Simulation summary

When an O atom (bonded to 1 In and 2 Zn at 1.89 to 2.05 Å) in non-crystalline InGaZnO4 (pristine structure from quench run 1) is calculated with HSE06 on r2SCAN geometries (remark: such values missed their lab check; a learned potential made the glass; the sign means little, as η is near 1), the nuclear quadrupole coupling constant C_Q of ¹⁷O is -5.60 MHz.